DFT results

Q: What does LDA give for NaK2OCl in P4/mbm, No. 127?
A: The mean electron effective mass is 0.37 m_e.

Task: estimate the DD-r²SCANH result for silver antimony sulfide in Pnma, No. 62.
Answer: calculated band gap 1.94 eV
Measurements on AgSbS2 (phase not stated) find a band gap of 1.73 eV.